Calculated properties

Task: estimate the HSE06 on r2SCAN geometries result for a Ga atom (bonded to 5 O; 3.48 Å from the defect) at an O vacancy holding one H (charge -1; as H on metal; the missing O was bonded to 3 Ga; nearest metals Ga at 1.1 Å, Ga at 1.6 Å, Ga at 2.5 Å, Ga at 3.1 Å and Ga at 3.4 Å) in am-Ga$_2$O$_3$ (remark: such values missed their lab check; a learned potential made the glass; metals trap two of the electrons, and in HSE06 such forms are almost never as stable as charge +1).
Answer: quadrupole coupling C_Q of ⁷¹Ga 14.0 MHz

Q: What does r²SCAN give for an O atom (bonded to 1 In and 2 Ga; 3.15 Å from the defect) at an O vacancy holding one H (charge -1; as H on metal; the missing O was bonded to 3 In and 1 Zn; nearest metals Ga at 1.6 Å, In at 1.7 Å, In at 2.4 Å, Zn at 3.0 Å and In at 3.6 Å) in amorphous In-Ga-Zn-O (In:Ga:Zn = 2:1:1) (remark: such values missed their lab check; a learned potential made the glass; metals trap two of the electrons, and in HSE06 such forms are almost never as stable as charge +1; the sign means little, as η is near 1)?
A: The quadrupole coupling C_Q of ¹⁷O is -4.77 MHz and the field-gradient asymmetry η is 0.96.

Task: estimate the HSE06 result for wurtzite Al0.75Sc0.25N with Ti on 8.33% of the cation sites and C on 8.33% of the anion sites (stress-free, one quasi-random Al32Sc12Ti4C4N44 cell) (remark: not checked against measurements).
Answer: lattice constant a 3.262 Å and lattice constant c 4.957 Å

Q: What does transition-state theory on RPBE//r2SCAN+rVV10 give for the ligand transfer F* + SiHCl(CH3)2 → Cl* + SiHF(CH3)2, which hands Cl to a top Y atom (originally bonded to 8 F) on YF$_3$(010) surface (surface area of 1.66 nm² per cell) (remark: r2SCAN+rVV10 missed its lab check on barriers; this method's largest rise lies between other states)?
A: The log10 of the rate of crossing the barrier in s⁻¹ (from the gas at 1 Torr, per free site, 150 °C) is -15.8, the log10 of the rate of crossing the barrier in s⁻¹ (from the gas at 1 Torr, per free site, 250 °C) is -12.7 and the log10 of the rate of crossing the barrier in s⁻¹ (from the gas at 1 Torr, per free site, 350 °C) is -10.6.